When C₃H₁₈N₉O₈Ta (No. 7) is calculated with r2SCAN+rVV10, the EFG Vzz (Ta) is -14.7 ×10²¹ V/m², the electric field gradient asymmetry η at the tantalum nucleus is 0.44, the magnitude of e²qQ/h at the Ta site is 1126 MHz and the highest zero-field quadrupole resonance frequency of the Ta nuclei is 236 MHz.
We ran r2SCAN+rVV10 on CsAuSe (Cmcm) and found that its EFG Vzz (Cs) is -10.2 ×10²¹ V/m², its electric field gradient asymmetry η at the cesium nucleus is 0.68, its magnitude of e²qQ/h at the Cs site is 0.844 MHz, its highest zero-field quadrupole resonance frequency of the Cs nuclei is 0.172 MHz, its EFG Vzz (Se) is -26.9 ×10²¹ V/m² and its electric field gradient asymmetry η at the selenium nucleus is 0.12.
When Ba2Au3Sn6 (P-62m) is calculated with r²SCAN, the EFG Vzz (Ba) is -1.30 ×10²¹ V/m², the electric field gradient asymmetry η at the barium nucleus is 0.00, the magnitude of e²qQ/h at the Ba site is 7.43 MHz and the highest zero-field quadrupole resonance frequency of the Ba nuclei is 3.72 MHz.
When Y₃CaSr₄Te₈ (No. 166) is calculated with r2SCAN+rVV10, the EFG Vzz (Ca) is 0.05 ×10²¹ V/m², the electric field gradient asymmetry η at the calcium nucleus is 0.00, the magnitude of e²qQ/h at the Ca site is 0.047 MHz, the highest zero-field quadrupole resonance frequency of the Ca nuclei is 0.010 MHz, the EFG Vzz (Y) is 0.32 ×10²¹ V/m² and the electric field gradient asymmetry η at the yttrium nucleus is 0.48.